Q: What does PET-OMat-S (machine-learned potential) give for MoCuNi2 (I4/mmm, no. 139)?
A: The bulk modulus is 204 GPa.

Task: estimate the PET-MAD-S 1.6 (machine-learned potential) result for CdHg2Zn2Te5 (R3m).
Answer: bulk modulus 42 GPa

Task: estimate the PET-MAD-S 1.6 (machine-learned potential) result for Pb2CGe (P6_3mc, no. 186).
Answer: bulk modulus 55 GPa

Q: What does SevenNet-l3i5 (machine-learned potential) give for ScZrMn4 (F-43m, no. 216)?
A: The bulk modulus is 172 GPa.

Task: estimate the PBEsol result for Mg4Al (I4/m, no. 87).
Answer: bulk modulus 44 GPa

Q: What does SevenNet-l3i5 (machine-learned potential) give for Ag2NbAsO6 (P-1, no. 2)?
A: The bulk modulus is 51 GPa.

Task: estimate the PET-OMat-S (machine-learned potential) result for Zr6CN5 (P-3m1, no. 164).
Answer: bulk modulus 233 GPa

Q: What does r2SCAN give for β-ZrSi?
A: The bulk modulus is 149 GPa.

Q: What does HISS give for Nb3Co (Fm-3m)?
A: The bulk modulus is 198 GPa.

Q: What does PBEsol give for Ba2MgAl2As4 (C2/m, no. 12)?
A: The bulk modulus is 49 GPa.

Task: estimate the r2SCAN result for InAlBAs3 (Cm, no. 8).
Answer: bulk modulus 81 GPa

Task: estimate the HSE06 result for LaCoGa5 (P4/mmm, no. 123).
Answer: bulk modulus 86 GPa

Q: What does MACE-MPA-0 (machine-learned potential) give for BaNiGe (P4/nmm, no. 129)?
A: The bulk modulus is 23 GPa.

Q: What does PBEsol give for RbCu3SSe (P3m1)?
A: The bulk modulus is 19 GPa.

Task: estimate the r2SCAN result for CsRbP2F8 (C2, no. 5).
Answer: bulk modulus 15 GPa

Experiment gives Hf3N4 (phase not stated) a bulk modulus of 227 GPa.
Task: estimate the PET-OMAD-S (machine-learned potential) result for Hf3N4 (C2/m, no. 12).
Answer: bulk modulus 202 GPa

Task: estimate the HSE06+D3(BJ) result for Li2ThBr6 (P-31m, no. 162).
Answer: bulk modulus 18 GPa

Task: estimate the rVV10 result for SnPbCl2I2 (P-1, no. 2) (remark: doubtful: it relaxed to a cell whose proportions differ from the given one's by over 8%).
Answer: bulk modulus 20 GPa

Q: What does PET-OMAD-S (machine-learned potential) give for CdZnPb2As4 (I-4, no. 82)?
A: The bulk modulus is 48 GPa.

Task: estimate the PBEsol result for Ti3NbN4 (Pmm2, no. 25).
Answer: bulk modulus 285 GPa

Q: What does HSE06 give for CoAlCu (I4mm, no. 107)?
A: The bulk modulus is 162 GPa.

Q: What does MACE-MPA-0 (machine-learned potential) give for AlLa2Y (P4mm, no. 99)?
A: The bulk modulus is 39 GPa.

Task: estimate the SevenNet-l3i5 (machine-learned potential) result for AgRuGa (Pmmm, no. 47).
Answer: bulk modulus 122 GPa

Q: What does optB88-vdW give for Mg2Y (I4/mmm, no. 139)?
A: The bulk modulus is 36 GPa.

Task: estimate the PBEsol result for CsVSe3 (C222_1, no. 20).
Answer: bulk modulus 21 GPa

Task: estimate the SevenNet-0 (machine-learned potential) result for HfRe (Pm-3m, no. 221).
Answer: bulk modulus 203 GPa

Task: estimate the HSE06 result for Ni5Sn (C2/m).
Answer: bulk modulus 190 GPa

Task: estimate the optB88-vdW result for Sr2GeI6 (R-3m, no. 166).
Answer: bulk modulus 18 GPa

Task: estimate the PET-OMAD-S (machine-learned potential) result for CsRb2KH4 (P4/mmm, no. 123).
Answer: bulk modulus 12 GPa

Q: What does PET-OMat-S+D3(BJ) (machine-learned potential) give for AgCuAl2S4 (I-42m, no. 121)?
A: The bulk modulus is 83 GPa.

Task: estimate the PET-MAD-S 1.6 (machine-learned potential) result for CaLa2SnN (P4/mmm, no. 123).
Answer: bulk modulus 73 GPa

Task: estimate the PET-OMat-S (machine-learned potential) result for Sc4Al3N7 (R3m, no. 160).
Answer: bulk modulus 213 GPa